First-principles data

| Compound | System | Theory | Result |
|---|---|---|---|
| SiH3Cl adsorbed on Si-terminated Mo3Si(110) precovered with 5.9 I per nm² | 1.35 nm² cell | rev-vdW-DF2 | sum of net atomic Bader charges over the adsorbate -0.02 e; adsorbate-induced work function change -0.04 eV; highest-frequency harmonic mode of the adsorbate 2193 cm^-1 |
| CH2N adsorbed on Al-terminated NiAl(100) | - | rev-vdW-DF2 | sum of net atomic Bader charges over the adsorbate -2.04 e; work function shift on adsorption at 1 adsorbate per 1.0 nm² -0.01 eV; highest-frequency harmonic mode of the adsorbate 2929 cm^-1 |